Simulation summary

## Pd₂RbF₅ in Imma
HSE06 results
calculated smallest valence-to-conduction band separation at the same k-point: 2.54 eV

## SnCaBa in Pnma
GGA-PBE results
calculated smallest valence-to-conduction band separation at the same k-point: 0.27 eV

## Bi₂Rb₃Br₉ in P3̄m1
HSE06 results
calculated smallest valence-to-conduction band separation at the same k-point: 3.13 eV
lab value: Bi2Rb3Br9 (orthorhombic, Pnma): band gap = 2.62 eV

## CaB2O4 in Ama2
HSE06 results
calculated smallest valence-to-conduction band separation at the same k-point: 8.72 eV

## InFeCl₃ in C2/c
r²SCAN+U+rVV10 results
calculated smallest valence-to-conduction band separation at the same k-point: 2.39 eV

## Co₃Cs₅O₈ in I4̄
r²SCAN+U results
calculated smallest valence-to-conduction band separation at the same k-point: 1.48 eV

## Mn₂SiO₄ in Pmn2₁
r²SCAN results
calculated smallest valence-to-conduction band separation at the same k-point: 2.66 eV

## HgBaO₂ in R3̄m
r²SCANh results
calculated smallest valence-to-conduction band separation at the same k-point: 3.82 eV
theoretical density: 6.47 g/cm^3
E_hull (compound itself excluded from the hull): -178 meV atom⁻¹

## FeCs₃Cl₅ in Cmcm
r²SCAN+U+rVV10 results
calculated smallest valence-to-conduction band separation at the same k-point: 3.29 eV

## Rb2FeTiO4 in C2
r²SCAN+U results
calculated smallest valence-to-conduction band separation at the same k-point: 1.66 eV

## HgPbF₆ in P2₁/m
GGA-PBEsol results
calculated smallest valence-to-conduction band separation at the same k-point: 1.09 eV

## WYbBa₂O₆ in Fm3̄m
HSE06 results
calculated smallest valence-to-conduction band separation at the same k-point: 0.72 eV